DFT results

With r2SCAN+rVV10//rev-vdW-DF2, we obtain for H2O on the Si-terminated (110) surface of Mo5Si3 (remark: the same calculation in rev-vdW-DF2 missed its lab check) an adsorption energy (negative if bound) of -0.55 eV.